Within PBEsol, a substitutional Ag impurity at the Hg site (Ag_Hg) (site 2 of 2) in Hg2GeTe4 in I-4 (1-in-10 replacement) is found to have a calculated gap between filled and empty levels of 0.000 eV.

LaScZnIn in P42/mmc was studied in PET-OMat-S (machine-learned potential), where its shear modulus (Hill average) equals 17.34 GPa, its Young's modulus (Hill average) equals 46.75 GPa, its elastic constant C11 equals 96.35 GPa, its elastic constant C12 equals 13.91 GPa, its elastic constant C13 equals 47.23 GPa and its elastic constant C33 equals 54.34 GPa.

A neutral missing Ba atom (v_Ba) (site 2 of 2) in Ba6PtS5 in C2/m (supercell of 36 atoms) was studied in PBEsol, where its net spin moment of the cell equals 1.995 μB and its largest spin moment on one atom equals 0.251 μB.

Within r2SCAN, the (010) HfMnO4 surface in P2/c (10.3 Å thick film) (remark: not the ground state) is found to have a surface energy of 1.10 J/m².

Within HSE06, the (010) BaMg5Ga2 surface in Immm (12.2 Å thick film) (remark: doubtful) is found to have a density of states within about 0.2 eV of the Fermi level of 0.392 states/eV per atom.

I substituting for Se (site 2 of 2) in Y6Ge2SbSe3 in P-1 (1 in 12) was studied in HSE12s, where its density of states within about 0.4 eV of the Fermi level equals 0.209 states/eV per atom.

Within r2SCAN+D3(BJ), a neutral missing S atom (Va_S) (site 4 of 4) in W2MoVS8 in Imm2 (supercell of 24 atoms) is found to have a density of states within about 0.4 eV of the Fermi level of 0.220 states/eV per atom, a spin polarisation near the Fermi level of -9.60 %, a net spin moment of the cell of 1.306 μB and a largest spin moment on one atom of 0.773 μB.

Within r2SCAN+D3(BJ)-ATM+SOC, Ce2CuPtIn in Pmc21 (remark: doubtful: the average over energy may be far from the value at the Fermi level itself, and can even change the other way) is found to have a density of states within about 0.4 eV of the Fermi level of 2.956 states/eV per atom.

the (001) Na4SnSe4 surface in P-421c (14.5 Å thick film) was studied in TM (remark: doubtful: it includes the strain energy of another functional's geometry), where its surface energy equals 0.39 J/m².

Within HSE06, a substitutional Ga impurity at the In site (Ga_In) in Pd2InO4 in C2/c (1-in-4 replacement) is found to have a density of states within about 0.4 eV of the Fermi level of 0.086 states/eV per atom.

Within HSE06, a substitutional Ta impurity at the Al site (Ta_Al) in orthorhombic perovskite ScAlO3 (1-in-8 replacement) (remark: doubtful: differences from other cells or methods may come from unequal k-meshes, smearings or other settings) is found to have a largest spin moment on one atom of 0.713 μB.

the (10-10) ScPd2Sn surface in P63/mmc (11.6 Å thick film) was studied in r2SCAN, where its mean distance to the nearest neighbour equals 2.663 Å, its distance between the film's outermost nuclei equals 10.09 Å and its shortest distance between two atoms equals 2.599 Å.

Within r2SCAN, neutral antisite Te on the Se sublattice (Te_Se) (next to 5 Pb and 1 Sn) in Pb3SnSe3Te in Amm2 (supercell of 32 atoms) (remark: doubtful: the cells may differ in a second way, such as a distortion that only some of them made, so their differences needn't come from the stated change) is found to have a largest shift of a host atom of 0.154 Å.

Within SOGGA, a substitutional Nb impurity at the W site (Nb_W) in WCrFe in Imma (1-in-12 replacement) (remark: doubtful: it includes the strain energy of another functional's geometry) is found to have a substitution energy of -0.15 eV.

Within LDA, the (101) LaSc5Zn4 surface in P4/mmm (6.5 Å thick film) is found to have a density of states within about 0.2 eV of the Fermi level of 1.301 states/eV per atom.

Within PBEsol, Sc2TiZn3 in P4/mmm is found to have a bulk modulus of 95 GPa.